{"formula": "SrGa2O4", "sg": "P2_1/c", "xc": "r²SCAN", "square root of the a-axis mean-square displacement of O at 298 K [angstrom]": 0.113, "RMS atomic displacement (O, b axis, 298 K) [angstrom]": 0.097, "u_rms of O along c at 298 K [angstrom]": 0.101}
{"formula": "NbCoB2", "sg": "Pnma", "xc": "r²SCAN", "square root of the a-axis mean-square displacement of B at 298 K [angstrom]": 0.063, "RMS atomic displacement (B, b axis, 298 K) [angstrom]": 0.059, "u_rms of B along c at 298 K [angstrom]": 0.064}